First-principles data

| Crystal | System | Functional | Remark | Ni 2p3/2 chemical shift referenced to the substrate's own Ni 2p3/2 line [eV] |
|---|---|---|---|---|
| pristine NiSi(010) in the Pnma setting with b as the smallest lattice parameter | surface Ni atom (bonded to 4 Si, and to F of the adsorbate; 0.2 Å above the adsorbate-free surface's top heavy atom) beside reacted MoF6 (split into F4Mo (on Ni and Si) and 2 × F (on Si)), areal coverage of 0.89 per square nanometer | RPBE ΔSCF on r²SCAN+rVV10 geometries | its lab check passed, but had no case like this; the thin slab distorts; the surface is metastable, as it has a lower form; other products may be lower | -0.62 |